Computed values

compound  space group  theory  cell volume per atom [A^3/atom]
Ga3Zn2Tb2  Cmcm, No. 63  r²SCAN  19.7